Calculated properties

With r2SCAN, we obtain for GaP (P63mc, #186) (wurtzite structure, in tension along [0001], other stresses relaxed) a stiffness of the softest long-wavelength acoustic wave (at 12.5% tensile strain) of 29.1 GPa.

With r2SCAN, we obtain for CoAl (Pm-3m) (in biaxial tension in (111), equal strains in the plane, free along its normal) (remark: run without spin, though a magnetic state lies lower at the highest stress) a stiffness of the softest long-wavelength acoustic wave (at 16% biaxial strain) of 15.2 GPa.

With r2SCAN, we obtain for Nb (Im-3m) (in shear on (110) along [001], other stresses relaxed) (remark: the structure may change to another form before the highest stress) a stiffness of the softest long-wavelength acoustic wave (at 21% shear strain) of 39.6 GPa and a stiffness of the softest long-wavelength acoustic wave (at 31.5% shear strain) of 12.9 GPa.

With r2SCAN, we obtain for Ga2O3 (R-3c, #167) (corundum-type structure, in tension along [2-1-10], other stresses relaxed) a stiffness of the softest long-wavelength acoustic wave (at 7.5% tensile strain) of 32.6 GPa and a stiffness of the softest long-wavelength acoustic wave (at 10% tensile strain) of 10.5 GPa.

Calculations on ScN (Fm-3m, #225) (in tension along [111], other stresses relaxed) with r2SCAN (remark: past the first instability in r2SCAN) yield a stiffness of the softest long-wavelength acoustic wave (at 10% tensile strain) of 65.4 GPa, a stiffness of the softest long-wavelength acoustic wave (at 12.5% tensile strain) of 43.6 GPa, a stiffness of the softest long-wavelength acoustic wave (at 20% tensile strain) of -15.6 GPa and a stiffness of the softest long-wavelength acoustic wave (at 32.5% tensile strain) of -89.8 GPa.

With r2SCAN, we obtain for Si (P63/mmc, #194) (hexagonal-diamond structure, in tension along [10-10], other stresses relaxed) a stiffness of the softest long-wavelength acoustic wave (at 17.5% tensile strain) of 19.8 GPa.

With r2SCAN, we obtain for BAs (F-43m) (in uniaxial strain normal to (110), lateral lattice held) a stiffness of the softest long-wavelength acoustic wave (at 21% tensile strain) of 19.3 GPa.

Calculations on ZrC (Fm-3m, #225) (in tension along [110], other stresses relaxed) with r2SCAN (remark: past the first instability in r2SCAN) yield a stiffness of the softest long-wavelength acoustic wave (at 15% tensile strain) of 35.9 GPa, a stiffness of the softest long-wavelength acoustic wave (at 17.5% tensile strain) of 14.9 GPa, a stiffness of the softest long-wavelength acoustic wave (at 20% tensile strain) of -3.9 GPa, a stiffness of the softest long-wavelength acoustic wave (at 22.5% tensile strain) of -21.6 GPa and a stiffness of the softest long-wavelength acoustic wave (at 25% tensile strain) of -37.0 GPa.

With r2SCAN, we obtain for SiC (F-43m) (in shear on (110) along [1-10], other stresses relaxed) a stiffness of the softest long-wavelength acoustic wave (at 45.5% shear strain) of 11.4 GPa.

Calculations on SnO2 (P42/mnm, #136) (rutile-type structure, in shear on (010) along [001], other stresses relaxed) with r2SCAN yield a stiffness of the softest long-wavelength acoustic wave (at 38.5% shear strain) of 15.6 GPa.

Calculations on GaSb (F-43m, #216) (in tension along [211], other stresses relaxed) with r2SCAN yield a stiffness of the softest long-wavelength acoustic wave (at 17.5% tensile strain) of 8.3 GPa.

Calculations on ZrSi2 (Cmcm, #63) (C49 structure, axes c < a < b, in shear on (100) along [001], other stresses relaxed) with r2SCAN (remark: past the first instability in r2SCAN) yield a stiffness of the softest long-wavelength acoustic wave (at 14% shear strain) of 41.5 GPa and a stiffness of the softest long-wavelength acoustic wave (at 21% shear strain) of 13.6 GPa.

With r2SCAN, we obtain for CdTe (F-43m) (in compression along [111], other stresses relaxed) a stiffness of the softest long-wavelength acoustic wave (at 16% compressive strain) of 4.3 GPa, a stiffness of the softest long-wavelength acoustic wave (at 22% compressive strain) of 1.7 GPa and a stiffness of the softest long-wavelength acoustic wave (at 24% compressive strain) of 0.2 GPa.

Calculations on Os (P63/mmc) (in shear on (0001) along [2-1-10], other stresses relaxed) with r2SCAN (remark: past the first instability in r2SCAN) yield a stiffness of the softest long-wavelength acoustic wave (at 10.5% shear strain) of 133.0 GPa and a stiffness of the softest long-wavelength acoustic wave (at 14% shear strain) of 36.1 GPa.

With r2SCAN, we obtain for NiAl3 (Pnma) (cementite-type structure, axes c < a < b, in tension along [100], other stresses relaxed) a stiffness of the softest long-wavelength acoustic wave (at 10% tensile strain) of 17.0 GPa.

Calculations on SnS2 (P-3m1, #164) (1T polytype, in shear on (0001) along [2-1-10], other stresses relaxed) with r2SCAN+rVV10 (remark: the indices depend on the axes' setting, which may be turned 180° about c from the usual one) yield a stiffness of the softest long-wavelength acoustic wave (at 6.1% shear strain) of 1.3 GPa.

Calculations on ZrO2 (P21/c, #14) (baddeleyite structure, axes a < b < c, β = 99°, in tension along [100], other stresses relaxed) with r2SCAN yield a stiffness of the softest long-wavelength acoustic wave (at 11.9% tensile strain) of 29.1 GPa.

Calculations on TiAl (P4/mmm, #123) (L10 structure, in shear on (001) along [110], other stresses relaxed) with r2SCAN (remark: run without spin, though a magnetic state lies lower at the highest stress; past the first instability in r2SCAN) yield a stiffness of the softest long-wavelength acoustic wave (at 21% shear strain) of -0.4 GPa.

With PBEsol, we obtain for Fe (Im-3m, #229) (in shear on (110) along [001], other stresses relaxed) a stiffness of the softest long-wavelength acoustic wave (at 14% shear strain) of 38.8 GPa and a stiffness of the softest long-wavelength acoustic wave (at 21% shear strain) of 8.4 GPa.

Calculations on Ge3N4 (P63/m, #176) (β-Si3N4-type structure, in shear on (0001) along [-12-10], other stresses relaxed) with r2SCAN yield a stiffness of the softest long-wavelength acoustic wave (at 24.5% shear strain) of 14.6 GPa.